| Crystal | Space group | System | Method | Remark | Substitution energy [eV] |
|---|---|---|---|---|---|
| ScBi2InO6 | R3 | Cd substituting for Bi (site 2 of 2), 1 in 8 | r2SCAN+rVV10 | - | 1.44 |
| 1T-NbS2 | P-3m1 | V substituting for Nb, 1 in 9 | mBEEF | doubtful: it includes the strain energy of another functional's geometry | -0.14 |
| AgInSe2 | R-3m | Be substituting for In, 1 in 7 | DFT (r2SCAN) | - | 0.97 |
| GaHfPt | P-62c | Ta substitutional on Hf, 1 in 12 | hybrid DFT (HSE06) | doubtful: it includes the strain energy of another functional's geometry | 1.38 |
| SrLa5Au6 | C2/m | Ga substituting for Au (next to 6 Au, 6 La and 2 Sr), 1 in 18 | DFT (r2SCAN) | doubtful | 0.45 |
| Mo2S8TiV | P3m1 | Se substitutional on S (site 2 of 8), 1 in 24 | HSE06+D3(BJ) | - | 0.54 |
| PbSSeSn | P2/m | Bi substitutional on Pb (next to 4 S and 2 Se), 1 in 8 | BLYP | doubtful: it includes the strain energy of another functional's geometry | 0.93 |
| Ta2NbVO10 | Amm2 | Mo substituting for Ta (site 1 of 2), 1 in 4 | DFT (r2SCAN) | - | 3.36 |
| Y2Sc3In2N7 | R3m | S substituting for N (site 3 of 7), 1 in 21 | DFT (PBEsol) | doubtful: it relaxed to a cell whose proportions differ from the given one's by over 8% | 0.34 |
| Na2MnSnSe4 | I-4 | Ga substituting for Sn, 1 in 4 | MS1 | doubtful: it includes the strain energy of another functional's geometry | 0.45 |
| tetragonal OSn | - | Pb substitutional on Sn, 1 in 16 | OFR2 | doubtful: it includes the strain energy of another functional's geometry | 0.13 |
| Os2Si2U | Fmmm | Bi substitutional on Si, 1 in 16 | rVV10 | doubtful: it includes the strain energy of another functional's geometry | 3.77 |
| AlGa2InP4 | P3m1 | Tl substitutional on In, 1 in 4 | DFT (PBEsol) | - | 0.96 |
| O7Sc2V2 | C2/m | Mn substitutional on Sc, 1 in 6 | DFT (LDA) | doubtful: it includes the strain energy of another functional's geometry | 4.92 |
| MgTi2C | R3m | P substituting for C, 1 in 7 | DFT (PBEsol) | - | 0.36 |
| Ni12P7Sc2 | P-6 | Hf substitutional on Sc (15-fold site), 1 in 4 | DFT (r2SCAN) | - | 0.64 |
| As3GeLa2Pd4 | C222 | P substitutional on As (5-fold site), 1 in 9 | DFT (r2SCAN) | - | -0.18 |
| Ga2AlPAs2 | C2 | Pb substituting for Al, 1 in 6 | DFT (r2SCAN) | - | 2.46 |
| C2Hf3N4Ti3 | P4mm | O substitutional on N (site 3 of 4), 1 in 16 | DFT (r2SCAN) | doubtful | -1.71 |
| Al4Li3Mg | P-4m2 | Cd substitutional on Li (14-fold site), 1 in 12 | DFT (r2SCAN) | doubtful: it includes the strain energy of another functional's geometry | 0.89 |
| beta-ZnP2 | P21/c | In substituting for Zn (site 1 of 2), 1 in 8 | optB86b-vdW | doubtful: it includes the strain energy of another functional's geometry | 1.27 |
| AsSbU | P4/nmm | Sn substitutional on As, 1 in 8 | DFT (PBEsol) | - | 1.99 |
| Cr3Si | Pm-3n | Fe substituting for Si, 1 in 8 | PET-OMat-S (machine-learned potential) | - | 1.46 |
| TiS | P63/mmc | Cr substituting for Ti, 1 in 18 | DFT (r2SCAN) | doubtful: the cells may be in different spin or electronic states, so their differences needn't come from the stated change | 1.59 |
| As2In6N3P | Cm | O substitutional on N (site 2 of 3), 1 in 9 | DFT (PBEsol) | doubtful | -2.44 |
| N2TeZr2 | P6_3/mmc | Cl substitutional on Te, 1 in 6 | hybrid DFT (HSE06) | doubtful: it includes the strain energy of another functional's geometry | -1.11 |
| AgSbGa2S5 | - | Sn substituting for Sb in a sheet, 1 in 4 | DFT (LDA) | doubtful: it includes the strain energy of another functional's geometry | -0.61 |
| VMo2CrN4 | P3m1 | Ti substituting for V, 1 in 4 | vdW-DF2 | doubtful: it includes the strain energy of another functional's geometry | -0.99 |
| CsCl-type InPd | - | Pt substitutional on In, 1 in 16 | PET-OMat-S (machine-learned potential) | - | 0.38 |
| chalcopyrite CuAlSe2 | I-42d | S substituting for Se, 1 in 16 | r2SCAN+D3(BJ) | - | -0.53 |
| BaCuFSe | P4/nmm | S substitutional on F, 1 in 8 | DFT (r2SCAN) | - | 5.28 |
| Mg2PtSr | R3m | Fe substitutional on Pt, 1 in 8 | MACE-MPA-0 (machine-learned potential) | - | 3.64 |